DFT results

Calculations on Cd2 Hg2 Mg1 Se5 [I4̄m2, no. 119] with r2SCAN and r2SCAN+rVV10 yield an εs of 14.